Computed values

Task: estimate the optB88-vdW result for the point defect Sn(Rh)^{0} in Sn2Rh3Ca (P6mm) (relative to the pure elements, supercell of 36 atoms) (remark: doubtful: it includes the strain energy of another functional's geometry).
Answer: defect formation enthalpy ΔHf 1.42 eV

Q: What does r²SCAN give for a neutral N vacancy in Y4N2S2Se (C2/m) (27-atom cell, from the pure elements)?
A: The defect formation enthalpy ΔHf is 3.80 eV.

Task: estimate the HSE06 result for the point defect Va(V)^{0} (site 2 of 4) in V8Ta3Ti (P3m1) (relative to the pure elements, supercell of 36 atoms) (remark: doubtful: it includes the strain energy of another functional's geometry).
Answer: defect formation enthalpy ΔHf 2.39 eV

Task: estimate the PBEsol result for the point defect Pd(Ir)^{0} (4-fold site) in Ga4PdIr3Y2 (P-4m2) (relative to the pure elements, supercell of 30 atoms).
Answer: defect formation enthalpy ΔHf -0.34 eV